Simulation summary

formula & space group & system & method & remark & result \\
\hline
VTi$_3$C$_3$N & R3m & - & MS-B86bl & - & density of states within about 0.2 eV of the Fermi level 0.318 states/eV per atom \\
Au$_2$Cu$_8$Si(100) & C2/m & 19.0 Å film & LDA & doubtful & density of states within about 0.2 eV of the Fermi level 0.281 states/eV per atom \\
Mg$_2$LaZn$_2$Sn$_2$(11-20) & R-3m & 7.0 Å film & r2SCAN & - & density of states within about 0.2 eV of the Fermi level 0.356 states/eV per atom \\
CaPt$_2$Ga$_2$ & I4/mmm & - & MS-B86bl & - & density of states within about 0.2 eV of the Fermi level 0.422 states/eV per atom \\
Ti$_7$Nb$_3$ & - & (100) film, about 13 Å thick (on the ordered crystal's own axes), with Ta for the outermost Ti & HISS & - & density of states within about 0.2 eV of the Fermi level 1.027 states/eV per atom \\
SmTlS$_2$ & R-3m & - & HSE06 & - & density of states within about 0.2 eV of the Fermi level 0.768 states/eV per atom; spin polarisation near the Fermi level 89.10 %; largest spin moment on one atom 5.307 μB \\
Mn$_2$Pt$_6$Ni & Fmmm & - & r2SCAN & not the ground state & density of states within about 0.2 eV of the Fermi level 0.711 states/eV per atom; spin polarisation near the Fermi level 8.46 %; largest spin moment on one atom 3.987 μB \\
YB6 & Pm-3m & (110) surface, 14.4 Å film & HISS & - & density of states within about 0.2 eV of the Fermi level 0.133 states/eV per atom \\